Calculated properties

Formula  Symmetry  System  Theory  Result
lithium oxide  Fm$\bar{3}$m, No. 225  at 300 K  r2SCAN  third-order force as a percentage of the second-order force for classical thermal displacements 18; percentage contribution of four-phonon processes to the scattering of heat-carrying phonons 11; percentage contribution of tunneling to thermal conductivity 3
CrO$_6$TiW  P4$_2$nm, No. 102  at 300 K  r²SCAN+U  third-order force as a percentage of the second-order force for classical thermal displacements 14; percentage contribution of four-phonon processes to the scattering of heat-carrying phonons 8; percentage contribution of tunneling to thermal conductivity 6
8H-zinc sulfide  P6$_3$mc, No. 186  at 300 K  r2SCAN  third-order force as a percentage of the second-order force for classical thermal displacements 21; percentage contribution of four-phonon processes to the scattering of heat-carrying phonons 17; percentage contribution of tunneling to thermal conductivity 1
Mg3SeS2  Cc  at 300 K  r2SCAN  third-order force as a percentage of the second-order force for classical thermal displacements 21; percentage contribution of four-phonon processes to the scattering of heat-carrying phonons 8
CdCsHoTe$_3$  Cmcm, No. 63  at 300 K  r²SCAN+rVV10  third-order force as a percentage of the second-order force for classical thermal displacements 22; percentage contribution of four-phonon processes to the scattering of heat-carrying phonons 12; percentage contribution of tunneling to thermal conductivity 7
double perovskite Ba$_2$LiO$_6$Re  Fm$\bar{3}$m, No. 225  at 300 K  r2SCAN  third-order force as a percentage of the second-order force for classical thermal displacements 17; percentage contribution of four-phonon processes to the scattering of heat-carrying phonons 14; percentage contribution of tunneling to thermal conductivity 13
Mg3MoN4  C2/m  at 300 K  r2SCAN  third-order force as a percentage of the second-order force for classical thermal displacements 14; percentage contribution of four-phonon processes to the scattering of heat-carrying phonons 4; percentage contribution of tunneling to thermal conductivity 2
GeNa$_5$P$_3$  P2$_1$/c, No. 14  at 300 K  r2SCAN  third-order force as a percentage of the second-order force for classical thermal displacements 24; percentage contribution of four-phonon processes to the scattering of heat-carrying phonons 20; percentage contribution of tunneling to thermal conductivity 47
Y3AgSiS7  P63  at 600 K  r2SCAN  third-order force as a percentage of the second-order force for classical thermal displacements 23; percentage contribution of four-phonon processes to the scattering of heat-carrying phonons 13; percentage contribution of tunneling to thermal conductivity 34
CsEuSiS4  P212121  at 300 K  r²SCAN+rVV10  third-order force as a percentage of the second-order force for classical thermal displacements 20; percentage contribution of four-phonon processes to the scattering of heat-carrying phonons 9; percentage contribution of tunneling to thermal conductivity 9
cementite-type Pd$_3$Si  -  at 300 K  r2SCAN  third-order force as a percentage of the second-order force for classical thermal displacements 20; percentage contribution of four-phonon processes to the scattering of heat-carrying phonons 9; percentage contribution of tunneling to thermal conductivity 10
Fe$_4$La$_3$O$_{12}$Y  Pm, No. 6  at 600 K  r²SCAN+U  third-order force as a percentage of the second-order force for classical thermal displacements 19; percentage contribution of four-phonon processes to the scattering of heat-carrying phonons 12; percentage contribution of tunneling to thermal conductivity 31
Cu$_2$Ga$_2$S$_3$Te  C2, No. 5  at 300 K  r2SCAN  third-order force as a percentage of the second-order force for classical thermal displacements 21; percentage contribution of four-phonon processes to the scattering of heat-carrying phonons 12; percentage contribution of tunneling to thermal conductivity 1
BiPSr$_3$  Pnma, No. 62  at 300 K  r²SCAN+rVV10  third-order force as a percentage of the second-order force for classical thermal displacements 20; percentage contribution of four-phonon processes to the scattering of heat-carrying phonons 14; percentage contribution of tunneling to thermal conductivity 14
F$_6$GeNi  R$\bar{3}$, No. 148  at 300 K  r²SCAN+U  third-order force as a percentage of the second-order force for classical thermal displacements 16; percentage contribution of four-phonon processes to the scattering of heat-carrying phonons 10; percentage contribution of tunneling to thermal conductivity 3
YTiSbO6  P312  at 600 K  r2SCAN  third-order force as a percentage of the second-order force for classical thermal displacements 21; percentage contribution of four-phonon processes to the scattering of heat-carrying phonons 7; percentage contribution of tunneling to thermal conductivity 11
phenakite-type FLiBe  -  at 300 K  r2SCAN  third-order force as a percentage of the second-order force for classical thermal displacements 21; percentage contribution of four-phonon processes to the scattering of heat-carrying phonons 20; percentage contribution of tunneling to thermal conductivity 19
LaMnN$_2$  Pmmn, No. 59  at 300 K  r2SCAN  third-order force as a percentage of the second-order force for classical thermal displacements 14; percentage contribution of four-phonon processes to the scattering of heat-carrying phonons 4; percentage contribution of tunneling to thermal conductivity 3
Sr2Bi2O2Se3  C2/m  at 600 K  r2SCAN  third-order force as a percentage of the second-order force for classical thermal displacements 28; percentage contribution of four-phonon processes to the scattering of heat-carrying phonons 22; percentage contribution of tunneling to thermal conductivity 29
stannite copper zinc silicon sulfide  I$\bar{4}$2m, No. 121  at 300 K  r2SCAN  third-order force as a percentage of the second-order force for classical thermal displacements 20; percentage contribution of four-phonon processes to the scattering of heat-carrying phonons 13; percentage contribution of tunneling to thermal conductivity 2
zinc oxide  P6$_3$mc, No. 186  at 300 K  r2SCAN  third-order force as a percentage of the second-order force for classical thermal displacements 22; percentage contribution of four-phonon processes to the scattering of heat-carrying phonons 13; percentage contribution of tunneling to thermal conductivity 2
CeP$_{12}$Ru$_4$  Im$\bar{3}$, No. 204  at 300 K  r2SCAN  third-order force as a percentage of the second-order force for classical thermal displacements 13; percentage contribution of four-phonon processes to the scattering of heat-carrying phonons 4; percentage contribution of tunneling to thermal conductivity 2
Cd$_2$Hg$_2$Te$_5$Zn  I$\bar{4}$m2, No. 119  at 300 K  r²SCAN+rVV10  third-order force as a percentage of the second-order force for classical thermal displacements 25; percentage contribution of four-phonon processes to the scattering of heat-carrying phonons 37; percentage contribution of tunneling to thermal conductivity 14
MgSeO4  Cmce  at 300 K  r2SCAN  third-order force as a percentage of the second-order force for classical thermal displacements 14; percentage contribution of four-phonon processes to the scattering of heat-carrying phonons 20; percentage contribution of tunneling to thermal conductivity 28
Mg$_3$O$_8$Ta$_2$  Cmce, No. 64  at 600 K  r2SCAN  third-order force as a percentage of the second-order force for classical thermal displacements 21; percentage contribution of four-phonon processes to the scattering of heat-carrying phonons 6; percentage contribution of tunneling to thermal conductivity 17
O$_9$Sr$_3$W$_2$  C2/c, No. 15  at 300 K  r2SCAN  third-order force as a percentage of the second-order force for classical thermal displacements 14; percentage contribution of four-phonon processes to the scattering of heat-carrying phonons 15; percentage contribution of tunneling to thermal conductivity 38
CrNaO$_6$Si$_2$  C2/c, No. 15  at 300 K  r²SCAN+U  third-order force as a percentage of the second-order force for classical thermal displacements 13; percentage contribution of four-phonon processes to the scattering of heat-carrying phonons 11; percentage contribution of tunneling to thermal conductivity 5
Bi$_2$IO$_4$Yb  P4/mmm, No. 123  at 600 K  r2SCAN  third-order force as a percentage of the second-order force for classical thermal displacements 22; percentage contribution of four-phonon processes to the scattering of heat-carrying phonons 17; percentage contribution of tunneling to thermal conductivity 11
Cu$_2$NiO$_5$Si  C2/m, No. 12  at 600 K  r²SCAN+U  third-order force as a percentage of the second-order force for classical thermal displacements 21; percentage contribution of four-phonon processes to the scattering of heat-carrying phonons 26; percentage contribution of tunneling to thermal conductivity 23
BiO$_6$VZn$_2$  P$\bar{1}$, No. 2  at 300 K  r2SCAN  third-order force as a percentage of the second-order force for classical thermal displacements 16; percentage contribution of four-phonon processes to the scattering of heat-carrying phonons 18; percentage contribution of tunneling to thermal conductivity 20
La2InGaO6  P21/c  at 300 K  r2SCAN  third-order force as a percentage of the second-order force for classical thermal displacements 16; percentage contribution of four-phonon processes to the scattering of heat-carrying phonons 6; percentage contribution of tunneling to thermal conductivity 12
CdIn2Se4  I-42m  at 600 K  r²SCAN+rVV10  third-order force as a percentage of the second-order force for classical thermal displacements 29; percentage contribution of four-phonon processes to the scattering of heat-carrying phonons 22; percentage contribution of tunneling to thermal conductivity 6